Simulation summary

According to HISS, a carbon dangling bond (C on a top-layer Si site, with three C neighbors) near the interface between SiO$_2$ and the polar faces of 4H-SiC (model 4) (distance from interface 1 1.1 Å, within 4H-SiC, (0001) Si-face in contact with SiO$_2$) (remark: one site in one model; one charge is only metastable; the same calculation in HSE06 failed its lab check) has a (0/-1) charge transition level above the VBM of 4H-SiC of 3.95 eV.
At the r2SCAN meta-GGA level, an O vacancy near the Al$_2$O$_3$/4H-SiC(0001) interface (a-Al$_2$O$_3$/4H-SiC(000$\bar{1}$) C-face, interface 2, 2.2 Å into the a-Al$_2$O$_3$, site bonded to 3 Al) (remark: one site in one model; a metastable level in HSE06; includes a wider rearrangement of the stack; the same calculation in HSE06 missed its lab check) shows a (+1/0) charge transition level above the VBM of 4H-SiC of 1.37 eV.